According to HSE06+D3(BJ), a freestanding sheet of TiV₂Se₆ [C2/m] (2 layers) has a work function φ of 5.86 eV.
At the MACE-MPA-0 (machine-learned potential) level, TaMoAs₂ [P-3m1] shows a GH of 101.2 GPa, a Hill Young's modulus EH of 255.8 GPa, an elastic stiffness constant C11 of 231.1 GPa, an elastic stiffness constant C12 of 108.8 GPa, an elastic stiffness constant C13 of 151.5 GPa and an elastic stiffness constant C33 of 450.5 GPa.
At the r²SCAN level, MgZn₅SSe₅ [Cm] shows a computed widest DOS gap near the Fermi level EF of 2.100 eV and a computed E_gap (HOMO-LUMO) of 2.100 eV.
At the LDA level, the (100) surface of Cs2Tl3Cl5 [C2/m] (20.0 Å film) shows an ionization energy of 5.35 eV.
According to r²SCAN, FeAlGe [I4mm] has a lattice parameter a of 3.155 Å and a cell length c of 7.825 Å.
According to GGA-PBEsol, a Fᵢ (q = 0) center in SrRhF₆ [R-3m] (24-atom cell, from the pure elements) has a formation enthalpy of 0.63 eV.
According to MS-B86bl, a Cᵢ (q = 0) center in Sc₈Te [P-62m] (27-atom cell, Te-rich) (remark: doubtful: it includes the strain energy of another functional's geometry) has a formation enthalpy of -1.15 eV.
At the SOGGA level, the (0001) surface of Co2Ni3Cu [P-3m1] (6.1 Å film) (remark: doubtful) shows a spin polarization near the Fermi level of -71.17 %.
According to r2SCAN+rVV10, a neutral Cr-on-Cu antisite (next to 12 Cu) in CrCu7 [Fm-3m] (32-atom cell, Cu-rich) has a formation enthalpy of -0.15 eV.
According to r²SCAN, a V(Sn) (q = 0) center (next to 4 Au and 2 Cu) in Au₄CuInSn₆ [P1] (24-atom cell, from the pure elements) has a formation enthalpy of 1.22 eV.
According to GGA-PBEsol, a (110)-oriented film of MnAu₈Cu₂ (about 8 Å thick (on the ordered crystal's own axes), with Ag for the outermost Au) (remark: doubtful) has a spin polarization near the Fermi level of -8.80 %.
According to r²SCAN, the (001) surface of Zr2TiRh3 [Immm] (7.3 Å film) has an average DOS within approximately ±0.2 eV of the Fermi level of 0.629 states/eV per atom.